Computed values

a free-standing (010) film of 6 cation layers cut from polar orthorhombic (Pca21) Hf0.5Zr0.5O2, polar axis c, Hf and Zr in alternate planes, with 1 × (O replaced by 2 Cl) on each face per 27 Å² cell by PBEsol on r2SCAN+rVV10 geometries (remark: not checked against measurements) → surface energy (mean of both faces, relative to the crystal and free HCl and H2O at 0 K) 1.0 J/m2, energy relative to the bulk monoclinic (P21/c) phase and free HCl and H2O at 0 K 319.9 meV per cation, energy of the crystal that it was cut from relative to the bulk monoclinic (P21/c) phase 55.2 meV per cation, energy change from the bare film (per O replaced by 2 Cl, taking up HCl and giving off H2O, negative if favorable) -1.404 eV, magnitude of the difference between its faces' vacuum levels 0.00 eV
unsupported 6-cation-layer ZrO2 (100) slab cleaved from the monoclinic P21/c phase, after adsorption of 1 HF per 28 Å² on each of the two surfaces by LDA on r2SCAN+rVV10 geometries (remark: not checked against measurements) → surface energy (mean of both faces, relative to the crystal and free HF at 0 K) 0.4 J/m2, energy relative to the bulk monoclinic (P21/c) phase and free HF at 0 K 120.4 meV per cation, energy change from the bare film (per HF taken up, negative if favorable) -2.420 eV
unsupported c-HfO2(111) film (P-43m, 8 cation layers), clean surface, symmetry-constrained by one-shot HSE06 on r2SCAN+rVV10 orbitals and geometries (remark: not checked against measurements; keeps its phase only while its symmetry is held) → surface energy (mean of both faces) 1.1 J/m2, energy relative to the bulk monoclinic (P21/c) phase 378.8 meV per cation
PtAl2 (platinum dialuminide) [Fm-3m, no. 225], (1 1 1) surface plane, outer planes as cut: Al/Pt/Al/Al at depths of 0.0/0.9/1.7/3.4 Å by r2SCAN+rVV10//rev-vdW-DF2 (remark: not checked against measurements) → surface energy 1.5 J/m2